crystal  space group  theory  remark  energy of mixing ΔE<sub>mix</sub> (reference states: TiC and HfC, both in space group P63/mmc) [meV atom⁻¹]
ordered Hf<sub>0.625</sub>Ti<sub>0.375</sub>C  C2/m  PBEsol  doubtful: the cell and its end members may not have kept one structure  40.49